## H_i near the Al2O3/InP(001) interface with In termination, 0.5 Å into the amorphous Al2O3 from interface 2, the lower cation-terminated (001) face of InP against Al2O3, bonded to 1 O at charge +1
r2SCAN results
remark: one site in one model; shallow levels aren't counted; includes a wider rearrangement of the stack
stable charge across the gap of InP: 1 e